Calculated properties

Crystal & Space group & Method & Result \\
\hline
Sc-Ru-Sn compound ScRu$_2$Sn & Fm$\bar{3}$m & r2SCAN & phonon-limited resistivity at 300 K along the best direction in r2SCAN 31.88 μΩ cm; ratio of the highest to the lowest resistivity by direction in r2SCAN 1; phonon-limited resistivity at 77 K by Ziman's formula in r2SCAN 4.54 μΩ cm; rise of the phonon-limited resistivity with temperature at 300 K in r2SCAN 0.367 % per K; Drude lifetime of the electrons at 300 K in r2SCAN 10.2 fs; plasma energy in r2SCAN 3.88 eV \\
Pd-Al compound PdAl$_5$ & I4/mcm & r2SCAN & phonon-limited resistivity at 300 K along the best direction in r2SCAN 9.72 μΩ cm; ratio of the highest to the lowest resistivity by direction in r2SCAN 2.55; phonon-limited resistivity at 77 K by Ziman's formula 1.95 μΩ cm; rise of the phonon-limited resistivity with temperature at 300 K in r2SCAN 0.386 % per K; Drude lifetime of the electrons at 300 K in r2SCAN 14.8 fs; plasma energy in r2SCAN 4.50 eV \\
Ni$_6$SiSb & P4/mmm & r2SCAN & phonon-limited resistivity at 300 K along the best direction in r2SCAN 20.21 μΩ cm \\
Zr-Pt-Al compound ZrPtAl & P$\bar{6}$2m & r2SCAN & phonon-limited resistivity at 300 K along the best direction in r2SCAN 32.69 μΩ cm; ratio of the highest to the lowest resistivity by direction in r2SCAN 3.32; phonon-limited resistivity at 77 K by Ziman's formula in r2SCAN 11.03 μΩ cm; rise of the phonon-limited resistivity with temperature at 300 K in r2SCAN 0.355 % per K; Drude lifetime of the electrons at 300 K 7.4 fs; plasma energy in r2SCAN 3.29 eV \\